| crystal | space group | system | functional | remark | result |
|---|---|---|---|---|---|
| Sb2 Te5 | C2/m, No. 12 | - | SevenNet-l3i5+D3(BJ) (machine-learned potential) | - | formation energy per atom 0.00 eV/atom |
| Mn2 Ni1 O8 | P-3, No. 147 | ultrathin sheet, 3-layer-thick film | DFT (r2SCAN) | - | ionisation energy 8.14 eV |
| Hf2 N1 Zr1 | Cmmm, No. 65 | B_N, 1 out of 9 | DFT (r2SCAN) | - | density of states within about 0.4 eV of the Fermi energy 0.557 states/eV per atom |
| F1 O7 Ta3(010) surface | Cmmm, No. 65 | 5.3 Å thin film | HISS | - | computed smallest direct gap 4.685 eV |
| O2 Si1 | P1, No. 1 | Fe_i^0, 48 atoms per supercell | DFT-PBEsol | - | net μ_spin per cell 4 μB; maximum atom-resolved spin moment 3.220 μB |
| NiAuSn8Sb10 | Cmmm | - | vdW-DF2 | doubtful: it includes the strain energy of another functional's geometry | alloy formation enthalpy from the I4/mmm parent compounds AuSn4Sb5 and NiSn4Sb5 1.890 meV atom⁻¹ |
| Ba1 Pd1 Sn3(100) surface | I4mm, No. 107 | 7.3 Å thin film | hybrid DFT (HSE06) | doubtful: it includes the strain energy of another functional's geometry | specific surface energy 0.65 J m-2 |
| Ag3 Ba2 O6 Sr1 | C2/m, No. 12 | - | DFT (r2SCAN) | - | average distance between Sr and its 8 nearest neighbours 2.723 Å; average distance between Ba and its 8 nearest neighbours 2.802 Å |